{"compound": "amorphous SiO2 on rutile SnO2(101)", "system": "O atom (bonded to 2 Si at 1.59 to 1.60 Å with an angle of 142°; 5.5 Å into the amorphous SiO2 from the interface) in a stack", "method": "hybrid DFT (HSE06)", "remark": "one small model of the interface", "IAO atomic charge of oxygen in the electronic ground state [e]": -0.93}
{"compound": "hydroxylated monoclinic ZrO2(-111), with 4.5 bridging OH per nm²", "system": "reaction O-H* + MoCl5 → O-MoCl4* + HCl at a full inhibitor layer of aniline (bound by aniline + OH* → C6H6N* + H2O; 2.3 per nm²), less one molecule per cell,, 1.33 nm² cell, gas at 10 Pa", "method": "transition-state theory on rev-vdW-DF2//r2SCAN+rVV10", "remark": "not checked against measurements; with estimated vibrations", "Arrhenius activation energy for desorption of the gaseous product at 400 °C [eV]": 0.36, "log10 k in s⁻¹ for the product desorption step at 400 °C": 12.7}
{"compound": "solid Ti(C7H10FSi)Cl3 (C7H10FSi has SMILES C[Si](C)(F)[c-]1cccc1)", "system": "molecular crystal, space group P-1, 4 formula units per primitive cell", "method": "rev-vdW-DF2", "average Ti-Cl bond distance [Å]": 2.238, "average Ti-C bond distance [Å]": 2.355, "minimum intermolecular Cl–H distance [Å]": 2.75, "minimum intermolecular F–H distance [Å]": 2.43, "smallest intermolecular Cl–Cl separation [Å]": 3.43, "minimum intermolecular Ti–Cl distance [Å]": 4.28}
{"compound": "bare Mo(110)", "system": "reaction MoO2(acac)2 → C10H13MoO6* + H* (by C-H scission; MoO2(acac)2 = bis(acetylacetonato)dioxomolybdenum) at a full inhibitor layer of acetylacetone (enol) (bound by Hacac → C5H7O2* + ½ H2; 3.3 per nm²), less one molecule per cell,, 1.54 nm² cell, gas at 10 Pa", "method": "transition-state theory on optB88-vdW//r2SCAN+rVV10", "remark": "not checked against measurements; the inhibitors move aside, over an unknown barrier; with estimated vibrations", "Arrhenius activation energy for reaction from the adsorbed state (250 °C) [eV]": 0.71, "log k (base 10, k in s⁻¹) for the surface reaction from the adsorbed state at 250 °C": 6.2, "log10 of the reverse rate constant in s⁻¹ at 250 °C": 6.4, "log10 of the probability of reaction per gas-surface collision at 250 °C": 0.0}
{"compound": "bare (111)-oriented copper surface", "system": "O atom (bonded to C, and to 2 Cu of the surface) of intact adsorbed HCHO, coverage 1.14 per nm²", "method": "r2SCAN on r2SCAN+rVV10 geometries", "atoms-in-molecules (AIM) charge on O in the ground state [e]": -1.11, "q_Bader(O) with the core hole (hole charge included) [e]": -0.76, "gain in QTAIM electron population of the adsorbate due to the core hole (exaggerates the charge transfer)": 0.82}
{"compound": "Cr3Si-type Mo3Si", "method": "RPBE", "remark": "not checked against measurements", "squared intraband plasma frequency in energy units, ħ²ω_p² [eV²]": 31.0}
{"compound": "gaseous SnH(CH3)3", "method": "ωB97X-D3(BJ)", "μ [D]": 0.63}
{"compound": "Mg-for-Ga substitution with extra H near the interface of a-SiO2 capping a-InGaZnO4 (model 2)", "system": "3.9 Å into the amorphous InGaZnO4 from interface 1", "method": "HISS", "remark": "one site in one model; not checked against measurements", "binding energy of H relative to a free H atom (positive if bound), charge state +1 before and after binding [eV]": 3.66, "binding energy of H relative to a free H atom (positive if bound), charge state 0 before and after binding [eV]": 4.93, "binding energy of H relative to a free H atom (positive if bound), Fermi level at the VBM of amorphous InGaZnO4 [eV]": 5.72, "binding energy of H relative to a free H atom (positive if bound), Fermi level at midgap of amorphous InGaZnO4 [eV]": 4.49, "energy released on binding a free H atom, with the Fermi level at the conduction-band minimum of amorphous InGaZnO4 [eV]": 2.84}
{"compound": "Si2N2O-on-silicon system with (001) substrate orientation", "system": "O atom (bonded to 2 Si at 1.59 to 1.62 Å with an angle of 132°; 4.7 Å into the amorphous Si2N2O from the interface) in a stack", "method": "PBEsol ΔSCF on HSE06 geometries", "remark": "atoms' shifts narrowly missed their lab check; one small model of the interface", "E_B − ⟨E_B⟩ for O 1s (average taken inside the amorphous Si2N2O) [eV]": 0.00, "initial-state component of the oxygen 1s chemical shift from the mean peak position inside the amorphous Si2N2O [eV]": -0.04, "O 1s binding-energy shift due to final-state effects (reference: average line inside the amorphous Si2N2O film) [eV]": 0.04}
{"compound": "Re", "space_group": "P63/mmc", "system": "H migration by the interstitial mechanism, at the highest saddle for diffusion in three dimensions, H next to 3 Re", "method": "DFT (r2SCAN)", "remark": "rough, from a coarse k-mesh", "defect relaxation volume [Å3]": 3.2}
{"compound": "reaction TaNCl* → TaN* + Cl* on N-terminated ε-TaN(10-11)", "method": "rev-vdW-DF2", "remark": "this method puts whole depositions too far uphill", "energy of reaction with all species adsorbed separately [eV]": 0.15}
{"compound": "polar dissociation of an isolated SeOCl molecule to SeCl⁺ and O⁻ by electron impact", "method": "B2GP-PLYP-D3(BJ)//ωB97X-D3(BJ)", "remark": "not checked against measurements", "thermochemical threshold at 0 K [eV]": 11.78}
{"compound": "bare monoclinic HfO2(-111)", "system": "1.31 nm² cell", "method": "r2SCAN+rVV10", "E_VBM − E_vac of the slab [eV]": -6.86, "absolute conduction band edge energy of the slab (vacuum scale) [eV]": -2.30}
{"compound": "cleavage of the Si–Si bond in the Si cluster model SiH2(OH)-SiH2OH by aqueous HF2⁻", "system": "3 further explicit waters, etchant at 1 mol/L, associative path", "method": "PBE0-D3(BJ)/SMD//B3LYP-D4", "remark": "this method missed its lab check; in ωB97M-V/SMD it lies below a neighboring minimum, so is no barrier from that side", "ΔG(separated reactants → TS3) at 25 °C with 2 H transfers in TS3 [kJ mol⁻¹]": 53.6}
{"compound": "gas-phase ion-pair formation e⁻ + BMe(OH)2 → BMe(OH)⁺ + OH⁻ + e⁻", "method": "ωB97M-V//ωB97X-D3(BJ)", "remark": "not checked against measurements", "thermochemical threshold at 0 K [eV]": 10.67}
{"compound": "beta-SiC", "system": "Ge-vacancy pair (Ge_Si–V_Si), in the lowest form on its migration path", "method": "DFT (PBEsol)", "remark": "not checked against measurements", "defect relaxation volume for q = 0 [Å3]": -7.0}